Formula & Symmetry & Case & Method & Remark & E$_{ads}$ per Cl atom (vs. ½ Cl$_2$, negative = exothermic, ZPE excluded) [eV] \\
\hline
Os & P6$_3$/mmc & freestanding 0.65 nm (0001) film, slab of 3 atomic layers, ordered Cl adlayer (7.7 atoms/nm²) on the top surface & PBEsol on rescaled r2SCAN geometries & not checked against measurements; the adsorbed atoms are so close that they probably repel and overlap & -1.63 \\